1. La at the Σ5 (210)[001] symmetric tilt grain boundary in bcc Mo, one solute atom per 0.89 nm²: GGA-PBEsol (remark: only its sign in r2SCAN was checked against measurements) Rice-Wang change in the work of separation per solute atom (negative if embrittling) (solute at its most stable site on either fracture surface) -3.23 eV
2. Si-site Ru at the coincidence heterointerface of CoSi2(111) (Si termination) with Ti(0001), one solute atom per 0.86 nm², matched at 7:12 surface cells, rotated by 10.9°, Ti strained by -2.2% and -2.2%: r²SCAN (remark: this method missed its lab check; an idealized interface, with no sites tried inside the Ti; the partner has distorted; a lower, rearranged form isn't counted; the host has moments that may be an artifact; the interface was relaxed in a higher electronic state; the conductor would break within itself first) Rice-Wang change in the work of separation per solute atom (negative if embrittling) (solute on the CoSi2 fracture surface) -0.71 eV, change in the work of separation per area (solute on the CoSi2 fracture surface) -0.13 J/m²
3. Ag at the (20-21)[1-210] symmetric tilt grain boundary in hcp Ru, one solute atom per 0.72 nm²: RPBE (remark: only its sign in r2SCAN was checked against measurements) Rice-Wang change in the work of separation per solute atom (negative if embrittling) (solute left where the cleavage finds it) -1.09 eV
4. fcc Rh Σ3(111)[1-10] symmetrical tilt grain boundary with Ge solute, one solute atom per 0.75 nm²: RPBE (remark: only its sign in r2SCAN was checked against measurements) Rice-Wang change in the work of separation per solute atom (negative if embrittling) (solute at its most stable site on either fracture surface) -0.78 eV
5. cobalt substituted for silicon at the (101) twin boundary in C54-structured TiSi2, one solute atom per 0.80 nm², with a the shortest axis and c the longest: GGA-PBEsol (remark: not checked against measurements) Rice-Wang change in the work of separation per solute atom (negative if embrittling) (solute left where the cleavage finds it) -0.63 eV
6. W substituting for Al at the coincidence interface of Al-terminated θ-CuAl2(001) with Ti(0001), one solute atom per 1.08 nm², matched at 3:15 surface cells, rotated by 15°, Ti strained by 0.1% and -3.6%: GGA-PBEsol (remark: the same calculation in r2SCAN missed its lab check; an idealized interface, with no sites tried inside the Ti; the partner has distorted; the interface was relaxed in a higher electronic state; the conductor would break within itself first; the fracture surfaces are metastable) Rice-Wang change in the work of separation per solute atom (negative if embrittling) (solute on the Ti fracture surface) 2.55 eV
7. Cr at the Ru(0001)/TiN(111) coincidence interface with N-terminated TiN, one solute atom per 1.01 nm², matched at 16:13 surface cells, rotated by 13.9°, TiN strained by 0.3% and 0.3%: r²SCAN (remark: this method missed its lab check; an idealized interface, with no sites tried inside the TiN) Rice-Wang change in the work of separation per solute atom (negative if embrittling) (solute on the Ru fracture surface) 0.65 eV, change in the work of separation per area (solute on the Ru fracture surface) 0.10 J/m²
8. rhenium at the coincidence interface of copper (111) with silicon-terminated 3C-SiC(111), one solute atom per 0.72 nm², matched at 13:9 surface cells, rotated by 13.9°, SiC strained by -1.4% and -1.4%: RPBE (remark: the same calculation in r2SCAN missed its lab check; an idealized interface, with no sites tried inside the SiC; the conductor would break within itself first) Rice-Wang change in the work of separation per solute atom (negative if embrittling) (solute on the Cu fracture surface) 1.04 eV
9. Zr at the Σ19 (331)[1-10] symmetric tilt grain boundary in fcc Cu, one solute atom per 1.11 nm²: RPBE (remark: only its sign in r2SCAN was checked against measurements) Rice-Wang change in the work of separation per solute atom (negative if embrittling) (solute at its most stable site on either fracture surface) 0.10 eV
10. substitutional Co on Al sites at the RuAl(110)/3C-SiC(111) interface (Si-terminated SiC), one solute atom per 1.64 nm², matched at 13:20 surface cells, rotated by 16.1°, SiC strained by 0.8% and -1.3%: GGA-PBEsol (remark: the same calculation in r2SCAN missed its lab check; an idealized interface, with no sites tried inside the SiC) Rice-Wang change in the work of separation per solute atom (negative if embrittling) (solute on the RuAl fracture surface) 0.79 eV
11. W_Al substitutional defect at the coincidence-site interface of Al3Sc(111) and Ta-terminated WC-structured TaN(0001), one solute atom per 0.87 nm², matched at 1:4 surface cells, rotated by 0°, TaN strained by -1.6% and -1.6%: GGA-PBEsol (remark: the same calculation in r2SCAN missed its lab check; an idealized interface, with no sites tried inside the TaN; the conductor would break within itself first) Rice-Wang change in the work of separation per solute atom (negative if embrittling) (solute on the TaN fracture surface) 2.19 eV
12. palladium at the coincidence-lattice interface of rhodium (111) with the (0001) face of β-phase Si3N4, one solute atom per 1.56 nm², matched at 25:3 surface cells, rotated by 30°, Si3N4 strained by 2% and 2%: RPBE (remark: the same calculation in r2SCAN missed its lab check; an idealized interface, with no sites tried inside the Si3N4; the fracture surfaces are metastable; includes a transfer of charge that parted faces wouldn't have) Rice-Wang change in the work of separation per solute atom (negative if embrittling) (solute on the Si3N4 fracture surface) 0.48 eV